[RPBE//rev-vdW-DF2] reaction RhCp(CO)2(g) + 19/4 H2O2(g) → Rh(s) + 3/4 CpH(g) + 13/4 CO2(g) + 5 H2O(g) (remark: this method missed its lab check, putting depositions too far uphill): ZPE-uncorrected reaction energy (electronic energies only) = -15.74 eV, reaction Gibbs energy at 200 °C with all gaseous species at partial pressures of 1 bar = -17.72 eV, reaction Gibbs energy at 300 °C with all gaseous species at partial pressures of 1 bar = -18.12 eV, reaction Gibbs energy at 400 °C with all gaseous species at partial pressures of 1 bar = -18.50 eV
[rev-vdW-DF2] overall reaction MoCl₄(g) + (2/3) (CH₃)₂NNH₂(g) = Mo(s) + (4/3) HCN(g) + 4 HCl(g) (remark: this method missed its lab check, putting depositions too far uphill): ZPE-uncorrected reaction energy (electronic energies only) = 2.49 eV, reaction Gibbs energy at 200 °C with all gaseous species at partial pressures of 1 bar = -0.35 eV, reaction Gibbs energy at 300 °C with all gaseous species at partial pressures of 1 bar = -0.84 eV, reaction Gibbs energy at 400 °C with all gaseous species at partial pressures of 1 bar = -1.33 eV